Compound	Space group	System	measured	Method	Remark	Result
Nb2IrCo5	No. 38	-	-	MACE-MPA-0 (machine-learned potential)	without LO-TO splitting	top zone-centre optical mode 243 1/cm
Sr3CaSe4	No. 65	-2.4% (001) biaxial strain	-	DFT (PBE)	-	lowest optical-branch frequency at the BZ center (negative for an imaginary mode) 64.21 1/cm
GaAlP2	No. 160	-	-	GFN1-xTB (tight binding)	-	volume per atom 21.9 Å³/atom
germanium(IV) sulfide (GeS2)	No. 137	-	GeS2 (amorphous): shear modulus 6.06 GPa (glass, listed for glass transition range), Young's modulus 20 GPa	vdW-DF-cx	-	arithmetic mean of the Voigt and Reuss shear moduli 20.89 GPa; VRH-averaged elastic modulus E 53.36 GPa; relative energy vs. the I-42d polymorph 10.52 meV per atom; VRH Poisson's ratio 0.277
W2TiVO8	Immm	+2.4% biaxial strain in the (001) plane	-	DFT (PBE)	not the ground state; doubtful	electronic density of states near the Fermi level (within about 0.4 eV) 0.393 states/eV per atom; maximum site-projected spin moment 1.423 μ_B; strain energy 21.38 meV per atom
CdHgAsCl	P3m1	-	-	DFT-LDA	-	electronic density of states near the Fermi level (within about 0.2 eV) 0.177 states/eV per atom
GeSi2O6	No. 5	uniaxially strained by +2% along [001]	-	rigid-ion Morse (force field)	-	strain energy 1.267 meV per atom; axial stress under uniaxial loading (tensile positive) 1.457 GPa
Rb2CsScF6	No. 87	+1.2% (110) biaxial strain	-	DFT-LDA	doubtful	directional harmonic mean hole mass ⟨1/mh*⟩⁻¹ 2.551 m₀
rock-salt BaTe	Fm-3m	-	-	DFT (PBEsol)	-	computed Eg (direct) 1.789 eV
FePtPdNi	No. 47	-3.6% (001) biaxial strain	-	DFT (PBE)	-	total magnetic moment per atom 1.15 μ_B/atom
Co3Pt3Fe2	No. 160	-	-	EAM (force field)	-	arithmetic mean of the Voigt and Reuss shear moduli 56.97 GPa; VRH-averaged elastic modulus E 155.2 GPa; C11 287.9 GPa; C12 153.0 GPa; C13 128.0 GPa; C33 289.0 GPa
WSiC2	No. 31	+2.25% (010) biaxial strain	-	DFT (PBEsol)	-	volume per atom 11.8 Å³/atom
molybdenum tetraboride (MoB4)	No. 71	-	-	rev-vdW-DF2	doubtful: it includes the strain energy of another functional's geometry	formation energy from the elements -0.18 eV/atom
Ag2LiScCl6	No. 225	at 6 GPa	-	AM05	-	electron band mass 0.32 m₀
PbZnSe2	No. 8	-	-	HSE06@PBE	-	computed E_gap 0.99 eV
CSi2O6	C222	-	-	DFT-LDA	doubtful	directional harmonic mean hole mass ⟨1/mh*⟩⁻¹ 2.421 m₀